Simulation summary

[r²SCAN] (10-11)-oriented CaMg2Sb2 surface in P-3m1, 17.7 Å thin film: electron affinity = 3.98 eV
[PBEsol] (10-10)-oriented wurtzite zinc telluride surface, 11.1 Å thin film: electron affinity = 3.48 eV [lab value: ZnTe (cubic, F-43m): electron affinity = 3.5 eV]
[HSE06@PBE] GaAl2NP2 in I-4m2, (100) surface, 5.5 Å film: electron affinity = 4.44 eV
[HSE06@PBE] (010)-oriented Ga4AlAs5 surface in Cm, 6.1 Å thin film: electron affinity = 4.52 eV
[RPBE] (11-20)-oriented Ga2NAs surface in P3m1, 5.4 Å thin film: electron affinity = 4.40 eV
[r²SCAN] (100)-oriented Mg3SSe2 surface in I-4m2, 6.2 Å thin film: electron affinity = 2.91 eV
[rev-vdW-DF2] GeBi2Te4 in R3m, 2D form, 1-layer (remark: doubtful): electron affinity = 4.42 eV
[r²SCAN+D3(BJ)] (110)-oriented Sr2HfSiO6 surface in Fm-3m, 5.5 Å thin film: electron affinity = 2.84 eV